Calculations on an O atom (bonded to 1 In, 1 Ga and 1 Zn; 2.68 Å from the defect) at interstitial H (charge -1; as H on metal; nearest metals In at 1.8 Å, In at 2.0 Å, In at 3.0 Å, Ga at 3.0 Å and Zn at 3.2 Å) in amorphous oxide with a metal composition of In:Ga:Zn = 2:1:2 with r2SCAN meta-GGA (remark: such values missed their lab check; a learned potential made the glass; usually not the lowest form at this charge) yield a ¹⁷O quadrupole coupling C_Q (eQV_zz/h) of -5.52 MHz and a quadrupole asymmetry parameter η of 0.76.
Calculations on an ordered monolayer of the silanetriol C6H8O3Si (O-H* + R-Si(OH)3 → O-Si(OH)2R* + H2O, R = phenyl) on hydroxylated α-Al2O3(0001), with 15.3 bridging OH per nm² (5.11 molecules per nm², 2 per cell) with rev-vdW-DF2 (remark: not checked against measurements; the silanes aren't cross-linked) yield an average reaction energy per adsorbate (uncoated surface and gas as reference, negative = favourable) of 0.31 eV and an area-normalised energy of reaction between the uncoated substrate and the vapour (negative when exothermic) of 1.6 eV/nm².
Calculations on the gas-phase dissociation SiHFCl⁻ → SiFCl + H⁻ with ωB97M-V//ωB97X-D3(BJ) (remark: not checked against measurements) yield a fragmentation energy at 0 K of 3.10 eV.
Calculations on substitutional nitrogen on the oxygen site adjacent to substitutional aluminum on the zinc site in wurtzite ZnO (P6_3mc, hexagonal) (charge 0, Cs symmetry, local vibrational mode: the highest of 9, shared by the defect's Al and N) with HSE06 at r2SCAN's lattice (remark: its lab check passed, but had no case like this) yield a vibrational frequency in the harmonic approximation of 813 cm⁻¹.
Calculations on the band of the Si-O stretch of O bonded to Hf and Si (mixed with the bend of OH bonded to Hf and Si; motion of the slab's own bonds; the lower in wavenumber of 2 such; one mode per cell) at the reacting site before the step O-H* + (O)2HfCl2* → (O)3HfCl* + HCl (earlier: HfCl4 binds at O-H and loses Cl as HCl, then the grafted group loses Cl as HCl to another O-H) on amorphous SiO2 with a surface OH density of 4.1 nm⁻² (computational cell 1.5 nm² in area) with r2SCAN+rVV10 (remark: such values missed their lab check in r2SCAN+rVV10; one small patch, and a learned potential made the glass) yield a vibrational frequency in the harmonic approximation of 1016 cm⁻¹.
With scalar-relativistic Hartree-Fock, we obtain for a free pair of neutral fluorine and rubidium atoms (lowest-energy state found, with respect to the isolated atoms) (remark: not checked against measurements) an interaction potential at an internuclear distance of 1.6 Å of 2.308 eV and an interaction potential at an internuclear distance of 1.8 Å of -1.036 eV.
With transition-state theory on PBE0-D3(BJ), we obtain for the gas-phase reaction ZnMe(nPr) → ZnHMe + propene (remark: not checked against measurements) a log10 k∞ (s⁻¹) at 200 °C of -7.0, a log10 k∞ (s⁻¹) at 300 °C of -3.5 and a log10 k∞ (s⁻¹) at 400 °C of -1.0.
With HSE06-D3//r2SCAN+rVV10, we obtain for SiH4 on OH/H-terminated Si(100)-(2×1), one of each per dimer, with the OH groups all on one side of the dimer row (associative (non-dissociative) adsorption at 0.85 nm⁻²) (remark: not checked against measurements) an electronic adsorption energy ΔE_ads, exothermic negative of -0.33 eV.
Calculations on N2 on the Al/Rh-terminated (110) surface of RhAl with r2SCAN+rVV10//rev-vdW-DF2 (remark: the same calculation in rev-vdW-DF2 missed its lab check) yield an adsorbate binding energy (negative = attractive) of -0.65 eV and a reaction energy of formation from gaseous NH3 and gaseous H2 of 1.34 eV.
With optB88-vdW//rev-vdW-DF2, we obtain for SiHBr3* → SiBr3* + H* on the Si-terminated tetragonal WSi2(112) surface (remark: not checked against measurements) a ΔE_rxn (species adsorbed separately) of -1.36 eV.
Calculations on marcasite-type RuP2 (Pnnm) with rev-vdW-DF2 yield a phonon cutoff frequency ν_max, excluding LO–TO splitting of 492 cm⁻¹, a zero-point energy of 0.056 eV atom⁻¹ and a vibrational entropy S_vib(298 K), per mol f.u. of 59.4 J/(mol K).
With harmonic transition-state theory on r2SCAN+rVV10//rev-vdW-DF2, we obtain for the reaction Co(tmeda)Cl2* + SiH3* → Co(tmeda)Cl* + SiH3Cl* on Si-terminated CoSi2(111) (tmeda: tetramethylethylenediamine) (remark: the same calculation in rev-vdW-DF2 missed its lab check on barriers; only an estimate, as no saddle converged) a 200 °C forward rate constant per site at unit coverages, log10(k/s⁻¹) of 6.3, a 300 °C forward rate constant per site at unit coverages, log10(k/s⁻¹) of 7.4, a 400 °C forward rate constant per site at unit coverages, log10(k/s⁻¹) of 8.2 and a common logarithm of the rate constant of the back reaction in s⁻¹ per site, at 300 °C and unit coverages of 13.1.
With B3LYP-D4/C-PCM, we obtain for the fourth intermediate in the aqueous cleavage of the Si-N bond of Si(OSiH3)(NH2)2-NHSiH3 (a cluster model of silicon oxynitride) by HF (3 further explicit waters, etchant at 1 mol/L, associative path; at this point: adduct) an internuclear distance of the scissile Si–N bond to the leaving group of 1.994 Å, a d(Si–F) of the new bond of 1.745 Å and an angle of the new bond relative to the bond to the leaving group of 87 degrees.
With ωB97M-V without VV10//ωB97X-D3(BJ), we obtain for gaseous CaI2 (name: calcium diiodide) (remark: not checked against measurements) a rotationally averaged electronic polarisability in the static limit of 15.5 Å3.
With HSE06 hybrid DFT, we obtain for V_Be-mediated Cu_Be diffusion in bromellite (BeO) (path: the lowest for long-range travel within one plane, charge -2) (remark: a rival form or path lies close; the supercell may bias an open shell's anisotropy; not checked against measurements) a lowest principal value of the migration dipole tensor, P_saddle − ⟨P_ground⟩ with the ground state averaged over its orientations (positive when it dilates the lattice) of -4.9 eV, a middle principal value of the elastic dipole difference between the transition state and the orientational average of the ground state, positive for expansion of -3.2 eV and a ΔP_max, largest principal elastic dipole of the transition state after subtracting the orientation-averaged ground-state dipole (positive for dilatation of the crystal) of 8.7 eV.
With ωB97X-D3(BJ), we obtain for gaseous Pt(OH)2 (name: dihydroxoplatinum) (remark: a ground state's spin is unsure) a zero-point energy of 0.690 eV, a lowest harmonic vibrational wavenumber of 90 cm⁻¹ and a highest normal-mode frequency (harmonic) of 3903 cm⁻¹.